Calculated properties

H2Se adsorbate on the (101) surface of α-cristobalite SiO2 with a single silanol coverage of 4.9 per nm², molecular adsorption, coverage 0.61 nm⁻² by RPBE-D3//r2SCAN+rVV10 (remark: the same calculation in r2SCAN+rVV10 missed its lab check) => adsorption energy E_ads (negative = exothermic) -0.38 eV
MeCpH adsorbed on Si-terminated PtSi(011) (axes b < a < c), MeCpH: 1-methylcyclopentadiene by RPBE//rev-vdW-DF2 (remark: the same calculation in rev-vdW-DF2 missed its lab check) => E_ads (negative if bound) -1.01 eV, ΔEf [CH4(g)/H2(g) reference] 6.12 eV
Ta(NMe2)5 adsorbed on fluorinated α-Al2O3(0001), with 15.3 bridging F per nm², molecular adsorption, coverage 0.73 nm⁻² by RPBE-D3//r2SCAN+rVV10 (remark: not checked against measurements) => adsorption energy E_ads (negative = exothermic) -0.66 eV
AlCl3 adsorbate on a bare β-Ga2O3(010) slab, molecular adsorption, coverage 0.73 nm⁻² by RPA@PBEsol//r2SCAN+rVV10 (remark: not checked against measurements; counts from the monomer, though the vapour can be largely dimers; the surface is metastable, as it has a lower form; at best metastable, as a reacted form is lower in r2SCAN+rVV10) => adsorption energy E_ads (negative = exothermic) -3.27 eV
CF3 on the 2×1 reconstructed Si(100) surface terminated by one H per dimer atom, molecular adsorption, coverage 0.85 nm⁻² by HSE06-D3//r2SCAN+rVV10 (remark: not checked against measurements; at best metastable, as a reacted form is lower in r2SCAN+rVV10; a bond of the surface opens) => adsorption energy E_ads (negative = exothermic) -0.79 eV
pyridine adsorbed on chlorinated monoclinic HfO2(-111), with 2.3 terminal Cl and 6.9 bridging Cl per nm², molecular adsorption, coverage 0.76 nm⁻² by RPA+rSE@PBEsol//r2SCAN+rVV10 (remark: not checked against measurements) => adsorption energy E_ads (negative = exothermic) -0.51 eV
trimethyl(pyrrolidino)silane adsorbed on β-Si3N4(0001) with 6.0 F and 6.0 NH per nm², molecular adsorption, coverage 0.67 nm⁻² by RPBE-D3//r2SCAN+rVV10 (remark: not checked against measurements) => adsorption energy E_ads (negative = exothermic) -0.53 eV
Ru(acac)3 adsorbed on Ru(0001), with a full layer of H in fcc hollows, molecular adsorption, coverage 0.63 nm⁻² by rev-vdW-DF2 (remark: not checked against measurements) => adsorption energy E_ads (negative = exothermic) -0.74 eV
Ti(OMe)4 adsorbed on bare Cu(111), molecular adsorption, coverage 1.14 nm⁻² by rev-vdW-DF2 (remark: the same calculation in r2SCAN+rVV10 missed its lab check; counts from the monomer, though the vapour can be largely dimers) => adsorption energy E_ads (negative = exothermic) -0.83 eV
adsorbed Cl atom on O-precovered Ir(111), O precoverage 9.7 × 10¹⁴ cm⁻², lateral cell area: 1.03 nm² by optB88-vdW//rev-vdW-DF2 (remark: the same calculation in rev-vdW-DF2 missed its lab check on clean surfaces; the layer rearranges into a higher form than its reference, and a lower one may exist; the search may have missed a lower arrangement of the layer) => E_ads (negative if bound) -2.38 eV, change in adsorption energy relative to the clean surface (positive = weaker binding) 0.74 eV
CF3COOH adsorbed on Co(0001) precovered with 1 ML H in fcc hollows, molecular adsorption, coverage 1.19 nm⁻² by rev-vdW-DF2 (remark: not checked against measurements; at best metastable, as a reacted form is lower in r2SCAN+rVV10) => adsorption energy E_ads (negative = exothermic) -0.31 eV
O3 adsorbed on Ge(100)-(2×1), with one Cl on each dimer atom, coverage 0.78 per nm², intact by HSE06-D3//r2SCAN+rVV10 (remark: not checked against measurements; distant slab atoms move, so it may depend on the cell's size; at best metastable, as a reacted form is lower in r2SCAN+rVV10; a bond of the surface opens) => adsorption energy E_ads (negative = exothermic) -1.25 eV
SiCl4 on H-terminated diamond(100)-(2×1), one H per dimer atom, molecular adsorption, coverage 0.99 nm⁻² by RPA@PBEsol//r2SCAN+rVV10 (remark: not checked against measurements) => adsorption energy E_ads (negative = exothermic) -0.27 eV
SiCl2F2 adspecies on the Si termination of C54 TiSi2(111) by r2SCAN+rVV10//rev-vdW-DF2 (remark: the same calculation in rev-vdW-DF2 missed its lab check) => E_ads (negative if bound) -0.33 eV, E_f (vs. HF(g), SiH4(g), HCl(g), H2(g)) -4.75 eV
ZrCl4 adsorbed on a bare Si0.5Ge0.5(100) slab, p(2×2), dimers buckled, molecular adsorption, coverage 0.82 nm⁻² by HSE06-D3//r2SCAN+rVV10 (remark: the same calculation in r2SCAN+rVV10 missed its lab check; one random arrangement of the alloy) => adsorption energy E_ads (negative = exothermic) -1.76 eV
CO adsorbed on Mo(110) already carrying 5.3 C adatoms per square nanometre, lateral cell area: 1.12 nm² by r2SCAN+rVV10//rev-vdW-DF2 (remark: the same calculation in rev-vdW-DF2 missed its lab check on clean surfaces; the surface itself rearranges; the layer has a lower arrangement that the search missed) => E_ads (negative if bound) -2.32 eV, change in adsorption energy relative to the clean surface (positive = weaker binding) -0.16 eV
trimethyl(pyrrolidino)silane adsorbed on hydroxylated anatase TiO2(001), with 4.7 terminal OH per nm², coverage 0.78 per nm², intact by rev-vdW-DF2//r2SCAN+rVV10 (remark: not checked against measurements; the real surface's reconstruction is left out; at best metastable, as a reacted form is lower in r2SCAN+rVV10) => adsorption energy E_ads (negative = exothermic) -0.74 eV
TaBr4 adsorbed on Al-terminated Al3Ta(110) by RPBE//rev-vdW-DF2 (remark: the same calculation in rev-vdW-DF2 missed its lab check) => E_ads (negative if bound) -1.93 eV, formation energy E_f with respect to solid tantalum and gaseous HBr and H2 -4.38 eV